DFT results

Compound, Symmetry, System, Theory, Remark, Result
gaseous Ir(CO)⁻, -, "singlet, anion of: carbonyliridium", PBE0-D3(BJ)//ωB97X-D3(BJ), -, electronic energy of the triplet relative to the singlet 0.51 eV
amorphous form of InGaZnO₄, -, "O atom (bonded to 1 Ga and 3 Zn at 1.84 to 2.05 Å), defect-free, melt-quenched sample 8", HSE06 on r2SCAN geometries, such values missed their lab check; a learned potential made the glass, quadrupole coupling C_Q of ¹⁷O -2.53 MHz
CuZr₅Sb₃, #193, r2SCAN-relaxed structure, r2SCAN + Boltzmann transport with a constant relaxation time, this method missed its lab check on Hall coefficients for a constant mean free path; so anisotropic that a polycrystal's value can lie far from the mean, ordinary weak-field Hall coefficient at 295 K (negative if electron-like) (field along a) 4.41 ×10⁻¹⁰ m³/C; ordinary weak-field Hall coefficient at 295 K (negative if electron-like) (field along c) -15.9 ×10⁻¹⁰ m³/C; ordinary weak-field Hall coefficient at 295 K (negative if electron-like) (averaged over directions) -2.35 ×10⁻¹⁰ m³/C
gallium nitride, #186, "magnesium interstitial at an a-type edge dislocation threading along [0001], Burgers vector 1/3⟨11-20⟩, line along [0001], glide plane (1-100), core structure: 8 ring, one defect per 10.4 Å of line", r2SCAN, -, "distance from Mg to its nearest atom (at the core, charge 0) 2.02 Å; Löwdin charge of Mg (at the core, charge 0) 1.63 e; distance of its best site from the core's centre (charge 0) 4.5 Å; excess Voronoi volume of its best site in the clean core (charge 0) 5.3 %"
amorphous HfO₂ (6.7 F nm⁻²), -, "etch step *HfF5 + *O + HF(g) + HF(g) → *HfF5-F + *O-H + HF(g) (HF splitting its H-F bond over HfF5 and O, with a second HF as the proton's relay), at a site where one Hf atom starts bonded to F at 1.89, F at 2.06, F at 2.09, F at 2.15, F at 2.16, O at 1.96 Å, 1.19 nm² cell", r2SCAN+rVV10, "not checked against measurements; a better way to the gas may need less; one patch of a glass that a learned potential made; one site of one small amorphous model; the surface is metastable, as it has a lower form", desorption energy of the gaseous product 0.94 eV
gas-phase dissociation Ir(C5Me5)(cod) → Ir(cod) + C5Me5, -, "cod: 1,5-cyclooctadiene", ωB97M-V//ωB97X-D3(BJ), not checked against measurements, bond dissociation energy at 0 K 5.19 eV
amorphous form of Ga₂O₃, -, "O atom (bonded to 3 Ga; 3.47 Å from the defect) at interstitial H (charge -1; as H on metal; nearest metals Ga at 1.5 Å, Ga at 2.3 Å, Ga at 3.0 Å, Ga at 3.4 Å and Ga at 3.5 Å)", LAK on r2SCAN geometries, such values missed their lab check; a learned potential made the glass; usually not the lowest form at this charge; includes a lasting rearrangement of the glass, quadrupole coupling C_Q of ¹⁷O 5.73 MHz
O at the Σ5 (001) twist grain boundary in fcc Cu, -, "interstitial, 1.56 solute atoms per nm²", r2SCAN, -, "shortest O-Cu distance 1.99 Å; Bader charge of the O solute -1.13 e; expansion normal to the boundary, relative to the clean one 0.09 Å"
α-aluminum oxide, #167, "N–C complex (N_O–C_O), charge 0, spin 1/2, about C1 symmetry, nucleus: O with 4 Al at 1.83 to 1.97 Å, 2.55 Å from the atom with the most spin", HSE06, -, net p spin on the atom (in its PAW sphere) 0.029 electrons
dissociative ionization of gaseous NiO by electron impact to give Ni + O⁺ + 2 e⁻, -, -, r2SCAN-D4//ωB97X-D3(BJ), not checked against measurements; the double hybrid and the other functionals disagree; an electronic state is unsure, thermochemical threshold energy at 0 K 17.98 eV
β-Si3N4, P63/m, "C on Si's site next to Ge on Si's site, charge -2", r2SCAN, -, Bader charge of Si (one atom 3.8 Å from the defect's centre) 3.10 e; Bader charge of Si (one atom 3.9 Å from the defect's centre) 3.10 e; Bader charge of N (one atom 4.1 Å from the defect's centre) -2.33 e; Bader charge of N (one atom 5.0 Å from the defect's centre) -2.31 e
antipolar orthorhombic (Pbca) ZrO2 with Mg on 3.12% of the cation sites and compensating vacancies on 1.56% of the O sites, -, "stress-free, one quasi-random Zr31MgO63 cell", LDA, not checked against measurements, energy relative to the polar Pca21 phase -9.9 meV per formula unit